Simulation summary

TiNbNi (I4mm) | PBEsol | heat of formation -0.19 eV per atom